DFT results

| Compound | Case | Functional | Remark | Quadrupole coupling C_Q of ⁷¹Ga [MHz] |
|---|---|---|---|---|
| reduced-density amorphous InGaZnO4 (ρ = 4.75 g cm⁻³) | Ga atom (bonded to 4 O; 2.44 Å from the defect) at an O vacancy holding two H (charge +2; as one H on metal and a hydroxyl; the missing O was bonded to 2 In and 1 Ga; nearest metals Ga at 1.7 Å, In at 2.0 Å, In at 2.4 Å, Ga at 3.3 Å and Zn at 3.8 Å) | HSE06 on r2SCAN geometries | such values missed their lab check; a learned potential made the glass | 22.1 |